First-principles data

crystal	space group	case	theory	remark	result
bare Rh(111)	-	band of the Rh-C stretch of CH2 bonded to C and Rh (one mode per cell) at the reacting site after the step ZnEt2 → ZnEt* + Et*, 1.0 nm² cell	rev-vdW-DF2	such values missed their lab check in r2SCAN+rVV10; the product may have lower forms	harmonic vibrational frequency 448 cm-1
wurtzite GaN	P63mc	B on Ga's site next to Sn on Ga's site, charge +1, atom: N with 1 B at 1.69 Å, 2 Ga at 2.02 to 2.03 Å and 1 Sn at 2.08 Å, 1.7 Å from the defect	PBEsol ΔSCF on r2SCAN geometries	such values missed their lab check	change in nitrogen 1s binding energy from its perfect-crystal value 0.86 eV